Simulation summary

With r2SCAN+rVV10, we obtain for the etch step (*O)3Si(OH) + HF(g) + NH3(g) → (*O)2SiF(OH) + *OH + NH3(g) (HF breaking the Si-O back bond, with NH3 as the proton's relay) on a-SiO2, surface OH number density = 4.1 per nm² (initial d(Si–O) = 1.60, 1.63, 1.64, 1.64 Å at one Si site, 1.45 nm² supercell) (remark: not checked against measurements; a proton is already shared or passed in the adsorbed state; one patch of a glass that a learned potential made; one site of one small amorphous model; the surface is metastable, as it has a lower form) a co-adsorption energy of both molecules before reaction (negative if bound) of -1.83 eV.